Computed values

crystal, case, method, remark, ²⁹Si isotropic hyperfine coupling constant [MHz], ²⁹Si dipolar hyperfine coupling T (A∥ = a_iso + 2T) [MHz]
Si, "Tc on a lattice site, charge +1, spin 1, about Td symmetry, nucleus: Si with 3 Si at 2.36 Å and 1 Tc at 2.42 Å, 2.42 Å from the atom with the most spin, mean of 4 alike", HSE06, not fully relaxed; the isotropic part lacks core polarization, 29.4, 2.39
3C-SiC, "O substitutional on C, 3C polytype, charge +1, spin 1/2, about Td symmetry, nucleus: Si with 4 C at 1.88 to 1.92 Å, 2.99 Å from the atom with the most spin, mean of 12 alike", DD-PBE0 on HSE06 geometries, the cell is far too small for this state; the isotropic part lacks core polarization, -0.90, -0.38